1. HgTe (space group No. 216), (001) plane strained biaxially by -4.5%: DFT-HSE06 strain energy per atom 20.29 meV per atom, average in-plane stress (tensile positive) -2.121 GPa
2. As2Ba2Sr (space group No. 164), (0001) plane strained biaxially by -1.5%: DFT-PBEsol strain energy per atom 3.004 meV per atom, average in-plane stress (tensile positive) -0.882 GPa
3. Cu2HfRb2S4 (space group No. 21), [001] axis strained uniaxially by +3%: LDA+U strain energy per atom 4.535 meV per atom, uniaxial stress (tension positive) 2.162 GPa
4. InAl3P2Sb2 (space group Cm), +0.75% shear strain between [010] and [001]: DFT-r2SCAN strain energy per atom 0.160 meV per atom, stress in shear 0.264 GPa
5. Ti3Pt4 (space group I4/mmm), +1.6% uniaxial strain along [100]: MEAM (force field) strain energy per atom 0.489 meV per atom, uniaxial stress (tension positive) 0.592 GPa
6. Mg2N2Sr (space group No. 164), ε_biax = +2% in the (0001) plane, all other strains zero: AM05 strain energy per atom 7.924 meV per atom, average in-plane stress (tensile positive) 4.406 GPa
7. Zn4S3Te (space group R3m), -3% uniaxial strain along [0001]: DFT-PBEsol strain energy per atom 6.568 meV per atom, uniaxial stress (tension positive) -3.254 GPa
8. Zr4P2Se3S (space group Pm), -2.25% uniaxial strain along [100], other dimensions held: rVV10 strain energy per atom 5.224 meV per atom, uniaxial stress (tension positive) -3.388 GPa
9. cadmoselite (CdSe), (10-10) plane strained biaxially by +1%: PET-OMat-S (machine-learned potential) strain energy per atom 1.256 meV per atom, average in-plane stress (tensile positive) 0.664 GPa
10. AgCuGeTe4Zn (space group No. 82), (001) plane strained biaxially by +1.5%: MACE-MPA-0 (machine-learned potential) strain energy per atom 1.634 meV per atom, average in-plane stress (tensile positive) 0.582 GPa
11. Cs2SrF4 (space group I4/mmm), -0.5% biaxial strain in the (001) plane: r²SCAN+rVV10+SOC strain energy per atom 0.306 meV per atom, average in-plane stress (tensile positive) -0.422 GPa
12. AlO4ScZn (space group No. 160), [0001] axis strained uniaxially by +2.4%: rVV10 strain energy per atom 4.194 meV per atom, uniaxial stress (tension positive) 5.149 GPa
13. Al2B2GaP5 (space group No. 8), [010] axis strained uniaxially by +4.5%: DFT (LDA) strain energy per atom 17.06 meV per atom, uniaxial stress (tension positive) 7.302 GPa
14. rocksalt InN (space group No. 225), (110) plane strained biaxially by -0.8%: GFN1-xTB (tight binding) strain energy per atom 1.212 meV per atom, average in-plane stress (tensile positive) -1.935 GPa
15. ScGaAlN3 (space group Imm2), -0.75% uniaxial strain along [010]: PET-OMat-S (machine-learned potential) strain energy per atom 0.444 meV per atom, uniaxial stress (tension positive) -1.899 GPa
16. MgBi2O6 (space group P42/mnm), -1% biaxial strain in the (001) plane: DFT (LDA) strain energy per atom 1.761 meV per atom, average in-plane stress (tensile positive) -2.220 GPa
17. stannite Cu2ZnGeSe4 (space group I-42m), -1.2% uniaxial strain along [100]: PET-MAD-S 1.6 (machine-learned potential) strain energy per atom 0.462 meV per atom, uniaxial stress (tension positive) -0.542 GPa
18. LaLiSTe (space group No. 166), ε_biax = +1.5% in the (10-10) plane, all other strains zero: DFT-r2SCAN strain energy per atom 3.689 meV per atom, average in-plane stress (tensile positive) 1.366 GPa
19. Nb2C (space group P-3m1), +1.6% biaxial strain in the (10-10) plane: SevenNet-0 (machine-learned potential) strain energy per atom 6.794 meV per atom, average in-plane stress (tensile positive) 4.618 GPa
20. SSn (space group No. 62), [001] axis strained uniaxially by +1.2%: DFT-PBEsol strain energy per atom 0.185 meV per atom, uniaxial stress (tension positive) 0.291 GPa
21. B3P2Sb (space group P3m1), +0.75% biaxial strain in the (0001) plane: AM05 strain energy per atom 1.618 meV per atom, average in-plane stress (tensile positive) 2.590 GPa
22. Al2As5Ga2In (space group No. 119), [110] axis strained uniaxially by -3%: DFT-PBEsol strain energy per atom 4.429 meV per atom, uniaxial stress (tension positive) -1.917 GPa
23. OSn (space group No. 31), (001) plane strained biaxially by +1%: r²SCAN+rVV10 strain energy per atom 0.615 meV per atom, average in-plane stress (tensile positive) 0.518 GPa
24. La3MgY2 (space group No. 123), [110] axis strained uniaxially by -0.75%: MACE-MPA-0 (machine-learned potential) strain energy per atom 0.180 meV per atom, uniaxial stress (tension positive) -0.224 GPa